Computed values

Within PBEsol, GaBaBO₃F₂ [P6̄2c] (same cell size and shape as BaAlBO₃F₂) is found to have a mean distance to the nearest neighbour of 1.763 Å and a mean distance from the Ga site to its 5 nearest neighbours of 1.897 Å.